A (21-32)-oriented surface of In2Pd3Sr (space group P6/mmm, no. 191) was studied in DFT-r2SCAN, where its γ_surf equals 1.07 J m-2.
Within r2SCANh, Cu16MgHg7Ge8S32 (space group Cm) is found to have an atomic volume of 19.8 Å³ per atom.
Within DFT-r2SCAN, the (101) surface of Nd2Nb3Si4 (space group Pnma) is found to have a work function Φ of 3.20 eV.
Within DFT-r2SCAN, Mn4CaO8 (space group P21/c, no. 14) is found to have a D_calc of 4.59 g cm⁻³, a formation energy with respect to competing phases of -5 meV/atom and an energy of cohesion of 5.20 eV atom⁻¹.
Within DFT-r2SCAN, the (13-1) surface of Zr3Sn4Sb2 (space group C2) is found to have a γ_surf of 0.96 J m-2.
The Ne_i defect in Cu13Ge2 (space group P-1, no. 2) was studied in DFT-r2SCAN (remark: with the framework broken), where its binding energy of an extra neon atom to the host lattice equals -5.09 eV.
Nb2SrRb2O7 (space group I4/mmm, no. 139) was studied in DFT-HSE06, where its theoretical band gap equals 2.92 eV.
Experiment gives TaLiO3 (R3c) a smallest direct gap of 4.9 eV (298 K), a band gap of 4.7 eV and a density of 7450 kg/m³ (single crystal, trigonal 3m). Within r2SCANh, TaLiO3 (space group Pnma, no. 62) is found to have a theoretical minimum direct band gap of 4.07 eV, a theoretical band gap with SOC of 4.07 eV, a D_calc of 7.79 g cm⁻³ and a formation energy with respect to competing phases of 113 meV/atom.
CdAg2SiTe3Se (space group Cm, no. 8) was studied in DD-r2SCANH with spin-orbit coupling, where its theoretical band gap equals 1.13 eV.
SnSe5 (space group C2/m, no. 12) was studied in r2SCAN+rVV10, where its elastic shear modulus equals 18 GPa and its modulus of elasticity in tension equals 46 GPa.
Within G0W0@r2SCAN, before the exciton, Mg3ZnTe4 (space group P-43m) is found to have a theoretical G0W0 band gap without excitonic effects of 3.49 eV.
A (110)-oriented surface of monoclinic In2Ge2O7 was studied in DFT-r2SCAN, where its γ_surf equals 0.97 J m-2.
A (0001)-oriented surface of Tl4P2O7 (space group P-3m1, no. 164) was studied in band alignment in G0W0 (on r2SCAN's bands), where its G₀W₀ ionization energy (IE) of the lowest-energy facet equals 6.85 eV and its G0W0 electron affinity of the most stable surface equals 2.32 eV.
Within r2SCAN+rVV10, Nb15In16PtO48 (space group R3, no. 146) is found to have an E_f of -2.22 eV atom⁻¹.
Y11FeF36 (space group P1) was studied in DFT-r2SCAN, where its atomic volume equals 11.4 Å³ per atom.
Within DFT-r2SCAN, Zr4C2O (space group C2/m, no. 12) is found to have an elastic shear modulus of 112 GPa and a modulus of elasticity in tension of 276 GPa.
Within DFT-r2SCAN, a (001)-oriented surface of Pd5Mn3 (space group Cmmm, no. 65) is found to have a γ_surf of 1.69 J m-2.
PdSr3As2 (space group Pnma, no. 62) was studied in r2SCAN+rVV10, where its atomic volume equals 27.5 Å³ per atom.
Cu2GeO3 (space group Cc) was studied in DD-r2SCANH with spin-orbit coupling, where its theoretical band gap equals 1.75 eV.
Within r2SCAN+rVV10, a (31-2)-oriented surface of SbS2 (space group C2/m, no. 12) is found to have a γ_surf of 0.39 J m-2.
Within DFT-r2SCAN, a (001)-oriented surface of ZnNi2Gd2 (space group Immm, no. 71) is found to have a work function Φ of 2.54 eV.
Within DFT-PBEsol, a (010)-oriented surface of AlGa2N3 (space group Imm2, no. 44) is found to have a γ_surf of 1.95 J m-2.
Within DFT-HSE06, AgCsCO3 (space group Ibca, no. 73) is found to have a theoretical band gap of 3.98 eV.
C15 Ni2Y was studied in DFT-r2SCAN, where its E_f equals -0.36 eV atom⁻¹.